At the DFT-PBEsol level, triclinic AgGa3AsPSe2 in No. 1 (remark: doubtful: the gap is so narrow that the bands may be inverted) shows a conduction-band effective mass of 0.04 m0.